Si6Ge5Sn (P-4m2, #115), Sb_Ge center (site 3 of 3), 1 in 20 | DFT-HSE06 | computed widest DOS gap near the Fermi level EF 0.658 eV | computed ε(lowest unoccupied) − ε(highest occupied) 0.000 eV
PbCO2Cl (C2/m, #12), (110) face, 8.3 Å film | BLYP | ionisation energy 6.49 eV
SrPdAuSn2 (P4/nmm, #129) | DFT-HSE06 | density of electronic states g(E) within roughly 0.2 eV on either side of the Fermi level 0.344 states/eV per atom
stannite Cu2CdSiTe4 (I-42m, #121), Mn_Cu center, 1 in 8 | PET-OMat-S (machine-learned potential) | substitution energy 0.58 eV